* H-covered Si(001)-2×1, band of the rock of SiH2 bonded to two Si (the higher in wavenumber of 2 such; one mode per cell) at the reacting site before the step H* + H* → H2(g) (with both atoms from the first of two neighbouring top atoms that aren't dimerised (SiH-H and SiH-H); each site atom also has an outer H), 2.4 nm² cell: DFT (PBEsol) (remark: not checked against measurements; less sure, as it couples to atoms that were held; rough, from few k-points) integrated IR absorption intensity per cell, summed over both in-plane polarisations 0.0 km/mol
* (0001)-oriented β-Si3N4 with 6.0 NH2 and 6.0 NH surface species per nm², band of the scissor of NH2 bonded to Si (5 modes per cell) at the reacting site before the step N-H* + Hf(NMe2)4 → N-Hf(NMe2)3* + HNMe2, 1.5 nm² per periodic cell: DFT (PBEsol) (remark: not checked against measurements; rough, from few k-points) integrated IR absorption intensity per cell, summed over both in-plane polarisations 49 km/mol
* Q³ α-cristobalite SiO2(101) surface (4.9 SiOH nm⁻²), band of the antisymmetric deformation of CH3 bonded to O (4 modes per cell) at the reacting site after the step O-H* + SiPh(OMe)3 → O-SiPh(OMe)2* + MeOH, 1.6 nm² per periodic cell: r2SCAN+rVV10 (remark: not checked against measurements; the product may have lower forms) IIR per cell (E ⊥ surface) 6.6 km/mol
* hydroxylated α-Al2O3(0001) (5.1 terminal OH/nm², 5.1 bridging OH/nm²), band of the Al-O stretch of OH bonded to Al (mixed with the motion of the slab's own bonds; 7 modes per cell), 1.4 nm² per periodic cell: rev-vdW-DF2 (remark: not checked against measurements) IIR per cell (E ⊥ surface) 260 km/mol